First-principles data

[r2SCAN] orthorhombic CrCdS₂ [I2₁2₁2₁]: largest principal effective mass of holes = 3.88 m0, energy separation between the highest and second-highest valence bands at the VBM k-point = 0.16 eV, minimum CB to CB+1 separation ΔE_min around the CBM = 0.57 eV, smallest separation ΔE_min to the next band for near-edge hole states = 0.10 eV
[r2SCAN+rVV10] hexagonal Bi₂Ba₃Na₃Sb [P-62m]: largest principal effective mass of holes = 0.88 m0, energy separation between the highest and second-highest valence bands at the VBM k-point = 0.32 eV, minimum CB to CB+1 separation ΔE_min around the CBM = 0.13 eV, smallest separation ΔE_min to the next band for near-edge hole states = 0.22 eV, averaged effective mass of the heavier carrier type (electron or hole) = 0.37 m0, electron–hole directional contrast = 1.8
[r2SCAN] rhombohedral Be₂ZnN₂ [R-3m]: largest principal effective mass of holes = 1.53 m0, energy separation between the highest and second-highest valence bands at the VBM k-point = 0.00 eV, minimum CB to CB+1 separation ΔE_min around the CBM = 4.54 eV, smallest separation ΔE_min to the next band for near-edge hole states = 0.00 eV
[r2SCAN] rhombohedral LuPb₂SbO₆ [R3]: largest principal effective mass of holes = 1.87 m0, energy separation between the highest and second-highest valence bands at the VBM k-point = 0.60 eV, minimum CB to CB+1 separation ΔE_min around the CBM = 1.20 eV, smallest separation ΔE_min to the next band for near-edge hole states = 0.15 eV
[r2SCAN+rVV10] Ca2H3Br [P-3m1]: largest principal effective mass of holes = 1.96 m0, energy separation between the highest and second-highest valence bands at the VBM k-point = 3.00 eV, minimum CB to CB+1 separation ΔE_min around the CBM = 0.42 eV, smallest separation ΔE_min to the next band for near-edge hole states = 3.00 eV, averaged effective mass of the heavier carrier type (electron or hole) = 0.69 m0, heavier-to-lighter carrier mean effective mass ratio = 2.43
[r2SCAN] rhombohedral InMnAsSe [R3m]: largest principal effective mass of holes = 3.94 m0, energy separation between the highest and second-highest valence bands at the VBM k-point = 0.05 eV, minimum CB to CB+1 separation ΔE_min around the CBM = 1.09 eV, smallest separation ΔE_min to the next band for near-edge hole states = 0.01 eV
[r2SCAN] monoclinic ReAuO₄ [C2/c]: largest principal effective mass of holes = 28.47 m0, energy separation between the highest and second-highest valence bands at the VBM k-point = 0.40 eV, minimum CB to CB+1 separation ΔE_min around the CBM = 0.47 eV, smallest separation ΔE_min to the next band for near-edge hole states = 0.05 eV, averaged effective mass of the heavier carrier type (electron or hole) = 2.98 m0, heavier-to-lighter carrier mean effective mass ratio = 1.73
[r2SCAN] ZnTiN2 [Pmc21]: largest principal effective mass of holes = 4.07 m0, energy separation between the highest and second-highest valence bands at the VBM k-point = 0.33 eV, minimum CB to CB+1 separation ΔE_min around the CBM = 0.01 eV, smallest separation ΔE_min to the next band for near-edge hole states = 0.00 eV, averaged effective mass of the heavier carrier type (electron or hole) = 1.36 m0, heavier-to-lighter carrier mean effective mass ratio = 1.07